Computed values

Cu3Sn [No. 194], under uniaxial strain of -1.5% in the [1-100] direction by PBEsol -> uniaxial normal stress (compression negative) -1.068 GPa
HfWN [No. 8] by LDA -> E_form -1.10 eV atom⁻¹
Ga2Al3P2As3 [No. 8] by MACE-MPA-0+D3(BJ) (machine-learned potential) -> E_form -0.44 eV atom⁻¹
MgZnSi2N4 [No. 4], under uniaxial strain of +0.8% in the [100] direction by PBE+D3 -> electron effective mass m* 0.35 m_e